With LDA, we obtain for rhombohedral Sn<sub>3</sub>SiS<sub>6</sub> in R3, no. 146 (remark: doubtful: it includes the strain energy of another functional's geometry) an energy of mixing ΔE<sub>mix</sub> (reference states: Si<sub>2</sub>S<sub>3</sub> and Sn<sub>2</sub>S<sub>3</sub>, both in space group R-3) of -51.12 meV per atom.
With rev-vdW-DF2, we obtain for rhombohedral SnSiS<sub>3</sub> in R3c, no. 161 (remark: doubtful: the cell and its end members may not have kept one structure) an energy of mixing ΔE<sub>mix</sub> (reference states: Si<sub>2</sub>S<sub>3</sub> and Sn<sub>2</sub>S<sub>3</sub>, both in space group R-3) of -92.18 meV per atom.